Ge dangling bond (backed by two Si and one Ge) with Sb in place of the Ge near the interface of SiO2 on relaxed Si0.5Ge0.5(001), d_int = 0.9 Å (in Si0.5Ge0.5, from interface #1) by HSE06 (remark: one site in one model; shallow levels aren't counted) => stable charge state for E_F from E_V to E_C in Si0.5Ge0.5 0.00 e